r2SCAN meta-GGA gives tetragonal ZrCd [P4/nmm] a net moment of 0.00 μB per atom.
r2SCAN meta-GGA gives Y2Cr4Al3C3 [C2/m] a net moment of 0.00 μB per atom.
r2SCAN meta-GGA predicts that tetragonal La5Re3N11 [P4/mmm] has a net moment of 0.00 μB per atom.
r2SCAN meta-GGA predicts that NaAuH2 [R-3m] has a net moment of 0.00 μB per atom.
r²SCAN+U predicts that monoclinic Ag3FeO4 [C2/m] has a net moment of 0.00 μB per atom.
r²SCAN+U predicts that tetragonal Hg4CoI10 [I-4] (remark: the magnetic order is undecided) has a net moment of 0.20 μB per atom.
r²SCAN+U predicts that Pb3Mn5V2O16 [P-3m1] (remark: the magnetic order is undecided) has a net moment of 0.73 μB per atom.
r2SCAN meta-GGA gives orthorhombic Pb3HgS4 [Amm2] a net moment of 0.00 μB per atom.